First-principles data

## Si(111), with one H on each top Si atom, gain peak (mostly the C-H stretch of CH2 bonded to C and N; the higher in wavenumber of 2 such) in the infrared difference spectrum (after less before, reacting groups only, field normal to the surface, 20 cm-1 line width) of the step Si-H* + Hf(NEtMe)4 → Si-Hf(NEtMe)3* + HNEtMe, 1.2 nm² cell
r2SCAN+rVV10 results
remark: not checked against measurements; this method's intensities are noisy on Si and Ge, and weak ones by twofold or more; the product may have lower forms
IR intensity gain per cell, expressed as a single line of equal peak height: 3.7 km/mol